TiN(111), with a full layer of O in the places of the next N, and H on one O in three versus methylated amorphous SiO2 (a model of SiOCH), with 2.8 Si-CH3 and 1.4 OH per nm², initial uptake of bis(ethylcyclopentadienyl)ruthenium after the inhibitor acetic acid (100 Pa; a full layer wherever it stays), P_prec = 10 Pa; transition-state theory on r2SCAN+rVV10 (no better than guessing on published processes) (remark: this method missed its lab check on sticking probabilities; first steps on ideal surfaces, not a film's selectivity; one patch of a glass that a learned potential made; the slab may have a lower form; this approach missed its lab check on selectivity; uptake on oxidised TiN is rough); lg of the uptake rate on surface-oxidised TiN relative to that on SiOCH, at 250 °C: 9.3; lg of the uptake rate on surface-oxidised TiN relative to that on SiOCH, at 350 °C: 7.0